Within r2SCAN+rVV10, one Ar atom in amorphous Sc2O3 (at one cell's bottleneck, in a ring of 4 Sc and 4 O atoms, centred 1.15 Å from the nearest atom of the undisturbed glass, closest contact Ar to O 2.44 Å, at the transition state) (remark: a learned potential made the glass; bonds of the glass change; a lower path may be missing) is found to have a Bader charge of Ar of -0.05 e, a largest displacement of an atom of the glass of 1.54 Å, a strain energy of the glass of 2.63 eV and a strain energy that stays once the gas is removed of 0.08 eV.
Within r2SCAN+rVV10, one Ar atom in Hf2Si2O5N2 (amorphous) (at one cell's lowest site, centred 3.1 Å from the nearest atom of the undisturbed glass, closest contact Ar to O 3.12 Å, at rest) (remark: a learned potential made the glass) is found to have a Bader charge of Ar of -0.02 e, a largest displacement of an atom of the glass of 0.06 Å and a strain energy of the glass of 0.01 eV.